G₀W₀@r2SCAN predicts that TlSrSn2O6 in Fm-3m has a quasiparticle band narrowing at the Fermi energy (G₀W₀ on top of r²SCAN) of -8 %, an occupied band width W_occ (G0W0 starting from r²SCAN) of 9.96 eV and a G0W0 quasiparticle weight at the Fermi level (r2SCAN starting point) of 0.56. G₀W₀@r2SCAN predicts that SbI4 in P-43m has a quasiparticle band narrowing at the Fermi energy (G₀W₀ on top of r²SCAN) of -25 %, an occupied band width W_occ (G0W0 starting from r²SCAN) of 3.36 eV and a G0W0 quasiparticle weight at the Fermi level (r2SCAN starting point) of 0.60.